Simulation summary

At the r²SCAN level, Zr₅S₈ (space group No. 166) shows a G-modulus of 48 GPa and a Young modulus of 120 GPa.
According to r²SCAN, LiMgPdSi (space group F-43m) has a mean atomic volume of 14.2 Å³/atom.